{"formula": "Ba2PdAu2", "sg": "C2/m", "xc": "r2SCAN meta-GGA", "interband part of Im ε(ω) at a photon energy of 0.5 eV": 27, "interband part of Im ε(ω) at a photon energy of 0.75 eV": 25, "interband part of Im ε(ω) at a photon energy of 1 eV": 19, "interband part of Im ε(ω) at a photon energy of 1.25 eV": 12, "interband part of Im ε(ω) at a photon energy of 1.5 eV": 12, "interband part of Im ε(ω) at a photon energy of 2 eV": 9.8}